{"compound": "PtCoO2/aluminum nitride (0001)", "method": "r²SCAN with HSE06 band edges", "remark": "this method failed its lab check", "electron barrier [eV]": 3.28, "hole barrier [eV]": 2.33}
{"compound": "silver/3C-SiC(110)", "method": "r²SCAN with HSE06 band edges", "remark": "this method failed its lab check", "electron barrier [eV]": 0.70, "hole barrier [eV]": 1.52, "experiment": "Ag on SiC (3C): Schottky barrier for electrons 0.4 eV (n-type, as-deposited contact); Ag on SiC (6H): Schottky barrier for holes 1.15 eV (p-type, photoresponse)"}
{"compound": "copper(001)/barium fluoride (111)", "method": "r²SCAN+rVV10 with HSE06 band edges", "electron barrier [eV]": 3.22}
{"compound": "nickel(100)/single-layer zirconium nitride chloride junction", "method": "r²SCAN+rVV10 with HSE06 band edges", "remark": "this method failed a lab check: a barrier's change between two contacts, against spectra", "electron barrier [eV]": 0.064, "hole barrier [eV]": 2.817}
{"compound": "Sr5Si3/silicon(001), with Sn segregation", "method": "r²SCAN with HSE06 band edges", "remark": "this method failed its lab check", "electron barrier [eV]": 0.24, "hole barrier [eV]": 0.88}
{"compound": "silicon covered by amorphous Ta0.7Zr0.3O2.35", "method": "r²SCAN with hybrid band edges", "remark": "a learned potential made the glass; this method failed its lab check", "electron barrier [eV]": 0.615, "hole barrier [eV]": 3.812}
{"compound": "tungsten digermanide/InGaP2(001)", "method": "r²SCAN with HSE06 band edges", "remark": "this method failed a lab check: a barrier's change between two contacts on one III–V crystal; this method failed a lab check: a barrier's change between two nitrides or other such compounds on Si or Ge", "electron barrier [eV]": 0.85, "hole barrier [eV]": 0.88}
{"compound": "monolayer SnSe on TaS2", "method": "r²SCAN+rVV10 with HSE06 band edges", "remark": "this method failed a lab check: a barrier's change between two contacts, against spectra", "electron barrier [eV]": 1.552, "hole barrier [eV]": -0.007}